InGaTe2 (R-3m), neutral Te vacancy, 28-atom cell, from the pure elements
functional: SevenNet-0 (machine-learned potential)
ΔE$_{f}$: 0.8 eV

2H-MoS2 (P63/mmc), Bi substituting for Mo, 1 in 8
functional: MACE-MPA-0 (machine-learned potential)
remark: doubtful: it includes the strain energy of another functional's geometry
energy of substitution: 6.1 eV

BiTeI (bismuth telluroiodide) (P6$_{3}$mc)
functional: PBE+D3(BJ)
volume per atom: 37 Å^3/atom

Ge1 O4 Si1 (P2$_{1}$), (001) slab, 21.4 Å thick film
functional: PBE+D3(BJ)
E$_{vac}$ − E$_{CBM}$: 5.5 eV

Si9 Sn1 (Cm), neutral silicon vacancy (site 5 of 9), in the silicon-rich limit, using a cell of 30 atoms
functional: LDA
remark: doubtful: it includes the strain energy of another functional's geometry
ΔE$_{f}$: 3.4 eV

SnGe3Se2Te2 (P1), neutral F interstitial, 32-atom cell, from the pure elements
functional: SevenNet-0 (machine-learned potential)
remark: doubtful
ΔE$_{f}$: -2.3 eV

TiO (P-62m), Pb substituting for Ti (6-fold site), 11.1% Pb
functional: GFN1-xTB (tight binding)
density of states within about 0.4 eV of the Fermi energy: 1.355 states/eV per atom

Al1 As3 In2 (I-4m2)
functional: PBEsol
volume per atom: 26 Å^3/atom

C1 N2 Nb4 (I-4m2)
functional: PET-OMat-S (machine-learned potential)
softest optical mode frequency at q = 0 (negative if unstable): 147.8 cm⁻¹

Be3Te2S (Cc), B substituting for Be (site 3 of 3), 1 in 18
functional: r2SCAN
unit-cell edge length a: 6.594 Å
b: 11.43 Å
length of lattice vector c: 6.562 Å
mean nearest-neighbor distance d$_{NN}$ of the dopant site: 2.017 Å
lattice volume change on a per-atom basis: -1.188 %

In4 S5 Se1 (C2)
functional: r2SCAN
unit-cell edge length a: 11.55 Å
b: 6.641 Å
length of lattice vector c: 7.145 Å

C3 Hf2 W2 (R-3m), substitutional phosphorus on the carbon site (next to 3 Hf and 3 W), 1 in every 12 substituted
functional: PBE
density of states within about 0.4 eV of the Fermi energy: 0.483 states/eV per atom

L12 TiPd3 (Pm-3m), neutral Pd vacancy, 32-atom cell
functional: PBEsol
density of states within about 0.4 eV of the Fermi energy: 0.402 states/eV per atom

InGaAlP3 (P3m1), (11-20) surface, 8.0 Å film
functional: RPBE+D3
remark: doubtful: it includes the strain energy of another functional's geometry
surface formation energy: 0.8 J/m2

α-quartz silica, (0001) slab, 5.5 Å thick film
functional: WC
E$_{vac}$ − E$_{VBM}$: 8.3 eV
experimental value: SiO2 (amorphous): ionisation energy = 9.4 eV

CoNiSi4 (P4/mmm), (101) surface, 6.2 Å film
functional: PBE
mean nearest-neighbour distance: 2.295 Å
film thickness t from the outermost nuclear positions: 4.488 Å
smallest interatomic separation: 2.273 Å